Simulation summary

Calculations on CaGe3Rh in I4mm, no. 107 with r²SCAN yield a reflectivity at 450 nm of 49 %, a reflectivity at 550 nm of 46 %, a reflectivity at 633 nm of 63 % and a reflectivity at 650 nm of 66 %.
Calculations on Ag2AlS4Sr in I222, no. 23 with r²SCAN yield a reflectivity at 450 nm of 15 %, a reflectivity at 550 nm of 15 %, a reflectivity at 633 nm of 15 % and a reflectivity at 650 nm of 16 %.
Calculations on Al2Ge4Sr3 in C2/m, no. 12 with r²SCAN yield a reflectivity at 450 nm of 42 %, a reflectivity at 550 nm of 39 %, a reflectivity at 633 nm of 38 % and a reflectivity at 650 nm of 38 %.
Calculations on AgPt2Zn2 in P4/mbm, no. 127 with r²SCAN yield a reflectivity at 450 nm of 55 %, a reflectivity at 550 nm of 57 %, a reflectivity at 633 nm of 64 % and a reflectivity at 650 nm of 65 %.
With r²SCAN, we obtain for AgGe4IrLa2 in Amm2, no. 38 a reflectivity at 450 nm of 46 %, a reflectivity at 550 nm of 47 %, a reflectivity at 633 nm of 50 % and a reflectivity at 650 nm of 50 %.
Calculations on In3La3PtRh2 in P-62m, no. 189 with r²SCAN yield a reflectivity at 450 nm of 50 %, a reflectivity at 550 nm of 52 %, a reflectivity at 633 nm of 51 % and a reflectivity at 650 nm of 50 %.
With r²SCAN, we obtain for DyInMg in P-62m, no. 189 a reflectivity at 450 nm of 55 %, a reflectivity at 550 nm of 60 %, a reflectivity at 633 nm of 61 % and a reflectivity at 650 nm of 62 %.
Calculations on Au7Ca2Sn in P-4m2, no. 115 with r²SCAN yield a reflectivity at 450 nm of 43 %, a reflectivity at 550 nm of 58 %, a reflectivity at 633 nm of 66 % and a reflectivity at 650 nm of 66 %.